* theta-Al2O3 in C2/m, (001) surface, 21.7 Å film: LDA CBM depth below vacuum 3.88 eV [lab value: Al2O3 (amorphous): electron affinity 3 eV]